crystal	space group	system	method	remark	result
Mn3Fe6Co2Ni4	P-1	-	MEAM (force field)	-	transverse sound velocity vt of the polycrystalline aggregate 2.652 km/s; elastic Debye temperature θD 392.0 K
Lu₂O₃(0001) surface	R3̄c	9.8 Å slab	HSE06	-	valence band maximum below the vacuum level 4.33 eV
LaBiTe	P4/nmm	iodine at the tellurium position (I_{Te}), on 1 of 8 sublattice sites	HSE06	doubtful: it includes the strain energy of another functional's geometry	ΔE_sub -0.20 eV
Mo₂Pd₁₀Cu₃Ag	Amm2	-	EAM (force field)	-	compression modulus 156 GPa
Ta2Nb4Si5	C2/c	W substituting for Ta, 1 in 8	r2SCAN	-	N(E) within ~0.4 eV of EF 0.487 states/eV per atom
PtAgCu₂	I4/mmm	-	EAM (force field)	doubtful: it relaxed to a cell whose proportions differ from the given one's by over 8%; without LO-TO splitting	highest phonon wavenumber at q = 0 (without LO–TO splitting) 238 cm^-1
Hf₃Si	-	slab cut parallel to the (100) plane, approximately 11 Å thick, with Mn on the outermost Hf sites	r2SCAN	-	workfunction 3.93 eV
In2Ga3As3Sb2	Cm	(010) surface, 4.2 Å film	vdW-DF2	-	conduction band minimum below the vacuum level 4.12 eV
HfCrAs	P31m	molybdenum at the chromium position (Mo_{Cr}), on 1 of 9 sublattice sites	SevenNet-0 (machine-learned potential)	-	ΔE_sub -0.16 eV
ordered Hf₀.₅Ti₀.₅NbO₄	Pmm2	-	PBEsol	-	N(E) within ~0.4 eV of EF 0.287 states/eV per atom
Mn₅PtNi₆	Pmmm	neutral oxygen interstitial (Oᵢ), supercell of 24 atoms	HSE06	-	total spin moment ms of the cell 48.13 μB
CaCu₂O₃	Pmmn	hydrogen at the oxygen position (H_{O}) (4-fold site), 4.17% H doping	r2SCAN	-	N(E) within ~0.4 eV of EF 0.274 states/eV per atom